DFT results

We ran HSE06-D3(BJ) on the band of the bend of OH bonded to Si (mixed with the Si-O stretch of OH bonded to Si; motion of the slab's own bonds; 2 modes per cell) at the reacting site before the step O-H* + SiMe3(NMe2) → O-SiMe3* + HNMe2 on α-cristobalite SiO$_2$(101) surface with 4.9 single silanol groups per nm² (1.6 nm² cell) (remark: such values missed their lab check in r2SCAN+rVV10) and found that its harmonic vibrational frequency (intensity-weighted average) is 986 cm^-1.